Simulation summary

With DFT (r2SCAN), we obtain for a Ga atom (bonded to 4 O; 3.00 Å from the defect) at interstitial H (charge -1; as a hydroxyl; nearest metals Ga at 2.4 Å, Zn at 2.5 Å, Zn at 2.5 Å, Ga at 2.8 Å and Ga at 3.0 Å) in a-Ga-Zn-O (cation ratio Ga:Zn = 1:1) (remark: not checked against measurements; a learned potential made the glass; metals trap two of the electrons; without the cell's charged background, about 0.2 eV higher per unit of positive charge; with the core hole its sign may differ) an initial-state chemical shift of the Ga 1s binding energy from its mean in the defect-free film of 0.57 eV and an initial-state chemical shift of the Ga 1s XPS binding energy from the same atom's defect-free value of 0.15 eV.

With DFT (r2SCAN), we obtain for a Ga atom (bonded to 4 O; 3.30 Å from the defect) at interstitial H (charge -1; as a hydroxyl; nearest metals Ga at 2.3 Å, In at 2.7 Å, In at 2.8 Å, In at 3.1 Å and Ga at 3.2 Å) in amorphous oxide with a metal composition of In:Ga:Zn = 2:3:1 (remark: not checked against measurements; a learned potential made the glass; it may ionize in a larger cell; metals trap two of the electrons, and in HSE06 such forms are almost never as stable as charge +1; without the cell's charged background, about 0.2 eV higher per unit of positive charge; with the core hole its sign may differ) an initial-state chemical shift of the Ga 1s binding energy from its mean in the defect-free film of -0.14 eV and an initial-state chemical shift of the Ga 1s XPS binding energy from the same atom's defect-free value of -0.14 eV.

Calculations on a Ga atom (bonded to 4 O; 3.98 Å from the defect) at an O vacancy (charge +2; the missing O was bonded to 1 In and 2 Ga; nearest metals Ga at 2.2 Å, Ga at 2.3 Å, In at 2.5 Å, Ga at 2.8 Å and Ga at 3.6 Å) in amorphous In-Ga oxide (In:Ga = 1:1) with DFT (r2SCAN) (remark: not checked against measurements; a learned potential made the glass; without the cell's charged background, about 0.2 eV higher per unit of positive charge; with the core hole its sign may differ) yield an initial-state chemical shift of the Ga 1s binding energy from its mean in the defect-free film of -0.35 eV and an initial-state chemical shift of the Ga 1s XPS binding energy from the same atom's defect-free value of 0.13 eV.

Calculations on a Ga atom (bonded to 4 O; 1.55 Å from the defect) at an O vacancy (charge +2; the missing O was bonded to 3 Ga; nearest metals Ga at 1.6 Å, Ga at 2.0 Å, Ga at 2.1 Å, Ga at 3.6 Å and Ga at 3.6 Å) in amorphous Ga2O3 (a-Ga2O3) with DFT (r2SCAN) (remark: not checked against measurements; a learned potential made the glass; includes a lasting rearrangement of the glass; without the cell's charged background, about 0.2 eV higher per unit of positive charge; with the core hole its sign may differ) yield an initial-state chemical shift of the Ga 1s binding energy from its mean in the defect-free film of -0.01 eV and an initial-state chemical shift of the Ga 1s XPS binding energy from the same atom's defect-free value of 0.27 eV.

Calculations on a Ga atom (bonded to 6 O; to 5 O without the defect; 3.58 Å from the defect) at interstitial H (charge -1; as a hydroxyl; nearest metals Ga at 2.3 Å, Ga at 2.5 Å, Ga at 2.6 Å, Ga at 2.7 Å and Ga at 2.7 Å) in a-In-Ga-O (cation ratio In:Ga = 1:5) with DFT (r2SCAN) (remark: not checked against measurements; a learned potential made the glass; metals trap two of the electrons, and in HSE06 such forms are almost never as stable as charge +1; includes a lasting rearrangement of the glass; without the cell's charged background, about 0.2 eV higher per unit of positive charge; with the core hole its sign may differ) yield an initial-state chemical shift of the Ga 1s binding energy from its mean in the defect-free film of -0.02 eV and an initial-state chemical shift of the Ga 1s XPS binding energy from the same atom's defect-free value of -0.14 eV.

With DFT (r2SCAN), we obtain for a Ga atom (bonded to 4 O; 3.48 Å from the defect) at interstitial H (charge +1; as a hydroxyl; nearest metals Ga at 2.4 Å, Zn at 2.5 Å, Ga at 3.1 Å, Ga at 3.2 Å and Ga at 3.3 Å) in amorphous oxide with a metal composition of In:Ga:Zn = 1:4:1 (remark: not checked against measurements; a learned potential made the glass; includes a lasting rearrangement of the glass; without the cell's charged background, about 0.2 eV higher per unit of positive charge; with the core hole its sign may differ) an initial-state chemical shift of the Ga 1s binding energy from its mean in the defect-free film of 0.34 eV and an initial-state chemical shift of the Ga 1s XPS binding energy from the same atom's defect-free value of 0.13 eV.

Calculations on a Ga atom (bonded to 4 O; 3.82 Å from the defect) at an O vacancy (charge 0; the missing O was bonded to 1 In and 2 Zn; nearest metals Zn at 1.2 Å, In at 1.8 Å, Zn at 2.5 Å, Zn at 3.3 Å and Zn at 3.3 Å) in amorphous In-Ga-Zn oxide (In:Ga:Zn = 2:1:3) with DFT (r2SCAN) (remark: not checked against measurements; a learned potential made the glass; with the core hole its sign may differ) yield an initial-state chemical shift of the Ga 1s binding energy from its mean in the defect-free film of 0.05 eV and an initial-state chemical shift of the Ga 1s XPS binding energy from the same atom's defect-free value of 0.04 eV.

With DFT (r2SCAN), we obtain for a Ga atom (with a share of the trapped electrons; neighbours O at 1.95, 1.97, 2.09 and 2.24 Å; nearest metal Zn at 2.34 Å; 3.68 Å from the defect) at interstitial H (charge -1; as a hydroxyl; nearest metals Zn at 2.5 Å, Ga at 2.5 Å, Zn at 2.6 Å, Ga at 2.8 Å and Ga at 3.0 Å) in a-Ga-Zn-O (cation ratio Ga:Zn = 5:1) (remark: not checked against measurements; a learned potential made the glass; metals trap two of the electrons; without the cell's charged background, about 0.2 eV higher per unit of positive charge; with the core hole its sign may differ) an initial-state chemical shift of the Ga 1s binding energy from its mean in the defect-free film of -0.60 eV and an initial-state chemical shift of the Ga 1s XPS binding energy from the same atom's defect-free value of -0.91 eV.

Calculations on a Ga atom (bonded to 4 O; 3.31 Å from the defect) at an O vacancy holding one H (charge -1; as H on metal; the missing O was bonded to 2 In, 1 Ga and 1 Zn; nearest metals Ga at 1.9 Å, Zn at 2.1 Å, In at 2.2 Å, In at 2.4 Å and In at 3.6 Å) in amorphous oxide with a metal composition of In:Ga:Zn = 3:2:1 with DFT (r2SCAN) (remark: not checked against measurements; a learned potential made the glass; it may ionize in a larger cell; metals trap two of the electrons, and in HSE06 such forms are almost never as stable as charge +1; without the cell's charged background, about 0.2 eV higher per unit of positive charge; with the core hole its sign may differ) yield an initial-state chemical shift of the Ga 1s binding energy from its mean in the defect-free film of -0.04 eV and an initial-state chemical shift of the Ga 1s XPS binding energy from the same atom's defect-free value of 0.00 eV.

With DFT (r2SCAN), we obtain for a Ga atom (bonded to 4 O; 3.64 Å from the defect) at interstitial H (charge +1; as a hydroxyl; nearest metals Zn at 2.5 Å, Ga at 2.5 Å, Zn at 2.6 Å, Zn at 2.9 Å and Zn at 3.1 Å) in a-Ga-Zn-O (cation ratio Ga:Zn = 1:2) (remark: not checked against measurements; a learned potential made the glass; without the cell's charged background, about 0.2 eV higher per unit of positive charge; with the core hole its sign may differ) an initial-state chemical shift of the Ga 1s binding energy from its mean in the defect-free film of -0.55 eV and an initial-state chemical shift of the Ga 1s XPS binding energy from the same atom's defect-free value of 0.06 eV.

Calculations on a Ga atom (bonded to 5 O; 3.63 Å from the defect) at an O vacancy holding one H (charge -1; as H on metal; the missing O was bonded to 3 Ga; nearest metals Ga at 2.0 Å, Ga at 2.0 Å, Ga at 2.6 Å, In at 3.2 Å and Ga at 3.3 Å) in a-In-Ga-O (cation ratio In:Ga = 1:2) with DFT (r2SCAN) (remark: not checked against measurements; a learned potential made the glass; metals trap two of the electrons, and in HSE06 such forms are almost never as stable as charge +1; without the cell's charged background, about 0.2 eV higher per unit of positive charge; with the core hole its sign may differ) yield an initial-state chemical shift of the Ga 1s binding energy from its mean in the defect-free film of 0.20 eV and an initial-state chemical shift of the Ga 1s XPS binding energy from the same atom's defect-free value of -0.07 eV.

With DFT (r2SCAN), we obtain for a Ga atom (bonded to 5 O; 3.34 Å from the defect) at two interstitial H from a split H2 (charge 0; as one H on metal and a hydroxyl; the metals nearest to either H are Zn at 1.7 Å, Zn at 1.7 Å, Zn at 2.3 Å, Ga at 2.4 Å and Ga at 2.6 Å) in low-density amorphous InGaZnO4 (5.53 g/cm³) (remark: not checked against measurements; a learned potential made the glass; with the core hole its sign may differ) an initial-state chemical shift of the Ga 1s binding energy from its mean in the defect-free film of -0.24 eV and an initial-state chemical shift of the Ga 1s XPS binding energy from the same atom's defect-free value of -0.02 eV.

Calculations on a Ga atom (bonded to 5 O; to 4 O without the defect; 3.88 Å from the defect) at interstitial H (charge -1; as a hydroxyl; nearest metals Ga at 2.5 Å, Zn at 2.5 Å, Zn at 2.5 Å, Zn at 2.6 Å and Ga at 2.7 Å) in a-Ga-Zn-O (cation ratio Ga:Zn = 2:1) with DFT (r2SCAN) (remark: not checked against measurements; a learned potential made the glass; metals trap two of the electrons; includes a lasting rearrangement of the glass; without the cell's charged background, about 0.2 eV higher per unit of positive charge; with the core hole its sign may differ) yield an initial-state chemical shift of the Ga 1s binding energy from its mean in the defect-free film of -0.06 eV and an initial-state chemical shift of the Ga 1s XPS binding energy from the same atom's defect-free value of -0.02 eV.

With DFT (r2SCAN), we obtain for a Ga atom (bonded to 5 O; 2.81 Å from the defect) at an O vacancy holding two H (charge 0; as two H on metals; the missing O was bonded to 2 In and 2 Ga; nearest metals In at 1.9 Å, Ga at 2.1 Å, In at 2.1 Å, Ga at 2.9 Å and Ga at 3.4 Å) in a-In-Ga-O (cation ratio In:Ga = 2:1) (remark: not checked against measurements; a learned potential made the glass; includes a lasting rearrangement of the glass; with the core hole its sign may differ) an initial-state chemical shift of the Ga 1s binding energy from its mean in the defect-free film of -0.13 eV and an initial-state chemical shift of the Ga 1s XPS binding energy from the same atom's defect-free value of -0.22 eV.

Calculations on a Ga atom (bonded to 4 O; 3.18 Å from the defect) at interstitial H (charge +1; as a hydroxyl; nearest metals Zn at 2.4 Å, Zn at 2.5 Å, Zn at 2.7 Å, Zn at 2.8 Å and Ga at 3.1 Å) in amorphous oxide with a metal composition of In:Ga:Zn = 3:1:2 with DFT (r2SCAN) (remark: not checked against measurements; a learned potential made the glass; without the cell's charged background, about 0.2 eV higher per unit of positive charge; with the core hole its sign may differ) yield an initial-state chemical shift of the Ga 1s binding energy from its mean in the defect-free film of 0.05 eV and an initial-state chemical shift of the Ga 1s XPS binding energy from the same atom's defect-free value of 0.01 eV.

With DFT (r2SCAN), we obtain for a Ga atom (neighbours O at 1.83, 1.84, 1.89 and 1.90 Å; nearest metal Zn at 2.78 Å; 2.92 Å from the defect) at an O vacancy (charge +2; the missing O was bonded to 1 Ga and 2 Zn; nearest metals Zn at 1.8 Å, Zn at 1.8 Å, Ga at 2.9 Å, Zn at 3.1 Å and Zn at 3.5 Å) in amorphous Ga-Zn oxide (Ga:Zn = 1:5) (remark: not checked against measurements; a learned potential made the glass; without the cell's charged background, about 0.2 eV higher per unit of positive charge; with the core hole its sign may differ) an initial-state chemical shift of the Ga 1s binding energy from its mean in the defect-free film of 0.61 eV and an initial-state chemical shift of the Ga 1s XPS binding energy from the same atom's defect-free value of 0.60 eV.

With DFT (r2SCAN), we obtain for a Ga atom (bonded to 4 O; 3.35 Å from the defect) (the higher in shift of 2 such) at interstitial H (charge -1; as H on metal; nearest metals Ga at 1.8 Å, In at 1.9 Å, Ga at 3.1 Å, Ga at 3.3 Å and Ga at 3.3 Å) in amorphous oxide with a metal composition of In:Ga:Zn = 1:3:2 (remark: not checked against measurements; a learned potential made the glass; usually not the lowest form at this charge; includes a lasting rearrangement of the glass; without the cell's charged background, about 0.2 eV higher per unit of positive charge; with the core hole its sign may differ) an initial-state chemical shift of the Ga 1s binding energy from its mean in the defect-free film of 0.21 eV and an initial-state chemical shift of the Ga 1s XPS binding energy from the same atom's defect-free value of -0.06 eV.

Calculations on a Ga atom (bonded to 4 O; to 5 O without the defect; 3.18 Å from the defect) at interstitial H (charge -1; as H on metal; nearest metals Zn at 1.7 Å, Ga at 1.7 Å, Zn at 2.6 Å, Ga at 3.2 Å and In at 3.3 Å) in amorphous oxide with a metal composition of In:Ga:Zn = 1:1:2 with DFT (r2SCAN) (remark: not checked against measurements; a learned potential made the glass; usually not the lowest form at this charge; includes a lasting rearrangement of the glass; without the cell's charged background, about 0.2 eV higher per unit of positive charge; with the core hole its sign may differ) yield an initial-state chemical shift of the Ga 1s binding energy from its mean in the defect-free film of 0.09 eV and an initial-state chemical shift of the Ga 1s XPS binding energy from the same atom's defect-free value of -0.18 eV.

With DFT (r2SCAN), we obtain for a Ga atom (neighbours O at 1.80, 1.83 and 1.86 Å; H at 1.59 Å; nearest metal Ga at 3.03 Å; 1.59 Å from the defect) at an O vacancy holding two H (charge 0; as two H on metals; the missing O was bonded to 2 Ga and 1 Zn; nearest metals Ga at 1.6 Å, Ga at 2.1 Å, Zn at 2.1 Å, Ga at 3.2 Å and In at 3.5 Å) in amorphous oxide with a metal composition of In:Ga:Zn = 10:1:1 (remark: not checked against measurements; a learned potential made the glass; includes a lasting rearrangement of the glass; with the core hole its sign may differ) an initial-state chemical shift of the Ga 1s binding energy from its mean in the defect-free film of -0.04 eV and an initial-state chemical shift of the Ga 1s XPS binding energy from the same atom's defect-free value of 0.04 eV.

With DFT (r2SCAN), we obtain for a Ga atom (bonded to 5 O; 3.98 Å from the defect) at an O vacancy holding one H (charge +1; as H on metal; the missing O was bonded to 3 In and 1 Ga; nearest metals In at 2.1 Å, In at 2.1 Å, Ga at 2.4 Å, In at 2.6 Å and In at 3.6 Å) in amorphous In-Ga oxide (In:Ga = 3:1) (remark: not checked against measurements; a learned potential made the glass; without the cell's charged background, about 0.2 eV higher per unit of positive charge; with the core hole its sign may differ) an initial-state chemical shift of the Ga 1s binding energy from its mean in the defect-free film of -0.01 eV and an initial-state chemical shift of the Ga 1s XPS binding energy from the same atom's defect-free value of -0.04 eV.

With DFT (r2SCAN), we obtain for a Ga atom (bonded to 4 O; to 5 O without the defect; 3.07 Å from the defect) at an O vacancy holding two H (charge 0; as two H on metals; the missing O was bonded to 1 In, 2 Ga and 1 Zn; nearest metals Ga at 1.7 Å, Zn at 1.8 Å, In at 2.2 Å, Ga at 3.1 Å and In at 3.7 Å) in amorphous oxide with a metal composition of In:Ga:Zn = 2:1:1 (remark: not checked against measurements; a learned potential made the glass; with the core hole its sign may differ) an initial-state chemical shift of the Ga 1s binding energy from its mean in the defect-free film of -0.18 eV and an initial-state chemical shift of the Ga 1s XPS binding energy from the same atom's defect-free value of -0.50 eV.

With DFT (r2SCAN), we obtain for a Ga atom (bonded to 4 O; 3.20 Å from the defect) at an O vacancy (charge +2; the missing O was bonded to 2 In, 1 Ga and 1 Zn; nearest metals Zn at 2.2 Å, Ga at 2.3 Å, In at 2.5 Å, In at 2.5 Å and Ga at 3.2 Å) in amorphous In-Ga-Zn oxide (In:Ga:Zn = 4:1:1) (remark: not checked against measurements; a learned potential made the glass; includes a lasting rearrangement of the glass; without the cell's charged background, about 0.2 eV higher per unit of positive charge; with the core hole its sign may differ) an initial-state chemical shift of the Ga 1s binding energy from its mean in the defect-free film of -0.15 eV and an initial-state chemical shift of the Ga 1s XPS binding energy from the same atom's defect-free value of -0.18 eV.

With DFT (r2SCAN), we obtain for a Ga atom (bonded to 4 O; 3.56 Å from the defect) at interstitial H (charge -1; as H on metal; nearest metals Zn at 1.6 Å, Zn at 1.8 Å, Zn at 2.7 Å, Zn at 3.0 Å and Ga at 3.1 Å) in amorphous oxide with a metal composition of In:Ga:Zn = 1:1:4 (remark: not checked against measurements; a learned potential made the glass; usually not the lowest form at this charge; without the cell's charged background, about 0.2 eV higher per unit of positive charge; with the core hole its sign may differ) an initial-state chemical shift of the Ga 1s binding energy from its mean in the defect-free film of -0.03 eV and an initial-state chemical shift of the Ga 1s XPS binding energy from the same atom's defect-free value of -0.01 eV.

With DFT (r2SCAN), we obtain for a Ga atom (bonded to 4 O; 3.13 Å from the defect) at interstitial H (charge +1; as a hydroxyl; nearest metals Zn at 2.5 Å, Zn at 2.5 Å, Zn at 2.6 Å, Ga at 3.1 Å and In at 3.6 Å) in amorphous oxide with a metal composition of In:Ga:Zn = 1:3:6 (remark: not checked against measurements; a learned potential made the glass; includes a lasting rearrangement of the glass; without the cell's charged background, about 0.2 eV higher per unit of positive charge; with the core hole its sign may differ) an initial-state chemical shift of the Ga 1s binding energy from its mean in the defect-free film of -0.14 eV and an initial-state chemical shift of the Ga 1s XPS binding energy from the same atom's defect-free value of 0.04 eV.

Calculations on a Ga atom (with a share of the trapped electrons; neighbours O at 1.95, 1.98, 2.05 and 2.15 Å; nearest metal Zn at 2.75 Å; 1.56 Å from the defect) at an O vacancy with one H 3.0 Å away (charge -1; as H on metal; the missing O was bonded to 1 Ga and 2 Zn; the metals nearest to the vacant site are Ga at 1.6 Å, Zn at 1.7 Å, Zn at 2.0 Å, Zn at 3.0 Å and Zn at 3.2 Å) in amorphous oxide with a metal composition of In:Ga:Zn = 5:1:3 with DFT (r2SCAN) (remark: not checked against measurements; a learned potential made the glass; it may ionize in a larger cell; metals trap two of the electrons, and in HSE06 such forms are almost never as stable as charge +1; without the cell's charged background, about 0.2 eV higher per unit of positive charge; with the core hole its sign may differ) yield an initial-state chemical shift of the Ga 1s binding energy from its mean in the defect-free film of 0.42 eV and an initial-state chemical shift of the Ga 1s XPS binding energy from the same atom's defect-free value of 0.19 eV.